Computed values

When Ti2VSe6 [C2/m, monoclinic] is calculated with vdW-DF2, the ΔE_f is -0.9 eV/atom. We ran DFT-HSE06 on Ba3Sc2ZrO9 [P-3m1, trigonal] and found that its ΔE_f is -3.0 eV/atom. We ran DFT-PBEsol on CsRbPdH2 [Cmcm, orthorhombic] and found that its ΔE_f is -0.2 eV/atom. We ran DFT-PBEsol on ordered Mg0.2Zn0.8O [Immm, orthorhombic] and found that its ΔE_f is -1.6 eV/atom. We ran mBEEF on ScOsGe [P-62m, hexagonal] (remark: doubtful: it includes the strain energy of another functional's geometry) and found that its ΔE_f is -0.7 eV/atom. When YScTe3 [P21/m, monoclinic] is calculated with DFT-HSE06, the ΔE_f is -1.6 eV/atom. We ran PBEsol+D3 on BaSr2AlO [P4/mmm, tetragonal] and found that its ΔE_f is -1.2 eV/atom. We ran r²SCAN+D3(BJ) on HfTiS2Se2 [C2/m] and found that its ΔE_f is -1.6 eV/atom. When ordered TiIrSi0.5Ge0.5 [P-6m2, hexagonal] is calculated with DFT-HSE06, the ΔE_f is -0.9 eV/atom. We ran DFT-PBEsol on ScHfTaO6 [P42nm, tetragonal] and found that its ΔE_f is -3.3 eV/atom. When a sheet of Ni5AlSe2 [I4/mmm] (1 layer) is calculated with rVV10, the ΔE_f is -0.3 eV/atom. When WMo2NbC4 [Imm2, orthorhombic] is calculated with DFT-PBEsol, the ΔE_f is -0.2 eV/atom.